Calculated properties

moganite (silicon(IV) oxide) (C2/c, #15) by r²SCAN, of the electrons alone, at long wavelengths => birefringence Δn 0.012, optical index n 1.543; vs measured: SiO2 (amorphous): refractive index = 1.46 (glass); SiO2 (quartz, P3121): size of the birefringence = 0.009 (amethyst quartz)
NbVO4 (P21/c) by HSE06, on the structure from r²SCAN+U, of the electrons alone, at long wavelengths => birefringence Δn 0.069, optical index n 2.437